Computed values

r2SCAN and r2SCAN+rVV10 predicts that Ba4OCl6 (P63mc) (remark: signs depend on the cell's orientation) has an ions' part of the Pockels coefficient (r13) of -0.55 pm/V, an ions' part of the Pockels coefficient (r33) of -0.14 pm/V and an ions' part of the Pockels coefficient (r51) of -0.29 pm/V.

r²SCAN predicts that Ca3La3(BO3)5 (P63mc) (remark: signs depend on the cell's orientation) has an ions' part of the Pockels coefficient (r13) of 0.22 pm/V, an ions' part of the Pockels coefficient (r33) of 0.27 pm/V and an ions' part of the Pockels coefficient (r51) of -0.34 pm/V.

r²SCAN predicts that Cu2GaBSe4 (I-4) (remark: signs depend on the cell's orientation) has an ions' part of the Pockels coefficient (r51) of -0.05 pm/V, an ions' part of the Pockels coefficient (r41) of 0.58 pm/V, an ions' part of the Pockels coefficient (r13) of -0.24 pm/V and an ions' part of the Pockels coefficient (r63) of -0.15 pm/V.

r2SCAN and r2SCAN+rVV10 gives C6H8BKN4 (Cmc21) (remark: signs depend on the cell's orientation) an ions' part of the Pockels coefficient (r33) of -1.60 pm/V, an ions' part of the Pockels coefficient (r23) of 0.38 pm/V, an ions' part of the Pockels coefficient (r42) of 0.37 pm/V, an ions' part of the Pockels coefficient (r13) of 0.16 pm/V and an ions' part of the Pockels coefficient (r51) of -0.13 pm/V.

r²SCAN gives CuAlGeS4 (I-4) (remark: signs depend on the cell's orientation) an ions' part of the Pockels coefficient (r41) of 1.01 pm/V, an ions' part of the Pockels coefficient (r63) of 0.29 pm/V, an ions' part of the Pockels coefficient (r51) of -0.21 pm/V and an ions' part of the Pockels coefficient (r13) of 0.14 pm/V.

r2SCAN and r2SCAN+rVV10 predicts that rhombohedral CsGeBr3 (remark: signs depend on the cell's orientation) has an ions' part of the Pockels coefficient (r51) of -29.4 pm/V, an ions' part of the Pockels coefficient (r33) of -16.8 pm/V, an ions' part of the Pockels coefficient (r22) of 18.4 pm/V and an ions' part of the Pockels coefficient (r13) of -13.9 pm/V.

r²SCAN predicts that SrGaGeH (P3m1) (remark: signs depend on the cell's orientation) has an ions' part of the Pockels coefficient (r33) of 1.51 pm/V, an ions' part of the Pockels coefficient (r13) of -0.25 pm/V, an ions' part of the Pockels coefficient (r51) of 0.52 pm/V and an ions' part of the Pockels coefficient (r22) of 0.95 pm/V.

r²SCAN gives YBiMg2O6 (R3) (remark: signs depend on the cell's orientation) an ions' part of the Pockels coefficient (r13) of -3.87 pm/V, an ions' part of the Pockels coefficient (r22) of -0.87 pm/V, an ions' part of the Pockels coefficient (r33) of 0.18 pm/V, an ions' part of the Pockels coefficient (r51) of -0.35 pm/V, an ions' part of the Pockels coefficient (r11) of 0.04 pm/V and an ions' part of the Pockels coefficient (r41) of 0.52 pm/V.

r²SCAN predicts that LiIO3 (P6_3) (remark: signs depend on the cell's orientation) has an ions' part of the Pockels coefficient (r33) of 4.86 pm/V, an ions' part of the Pockels coefficient (r51) of 2.75 pm/V, an ions' part of the Pockels coefficient (r13) of 2.81 pm/V and an ions' part of the Pockels coefficient (r41) of -0.82 pm/V.

r²SCAN gives MgZnS2 (P3m1) (remark: signs depend on the cell's orientation) an ions' part of the Pockels coefficient (r22) of 0.53 pm/V, an ions' part of the Pockels coefficient (r13) of 0.00 pm/V, an ions' part of the Pockels coefficient (r51) of 0.13 pm/V and an ions' part of the Pockels coefficient (r33) of -0.30 pm/V.

r²SCAN gives ScIn(AsO4)2 (I-4m2) (remark: signs depend on the cell's orientation) an ions' part of the Pockels coefficient (r51) of -1.51 pm/V and an ions' part of the Pockels coefficient (r13) of -0.34 pm/V.

r²SCAN predicts that GaO (Imm2) (remark: signs depend on the cell's orientation) has an ions' part of the Pockels coefficient (r33) of 1.15 pm/V, an ions' part of the Pockels coefficient (r51) of 0.07 pm/V, an ions' part of the Pockels coefficient (r13) of 0.07 pm/V, an ions' part of the Pockels coefficient (r23) of 0.24 pm/V and an ions' part of the Pockels coefficient (r42) of -0.71 pm/V.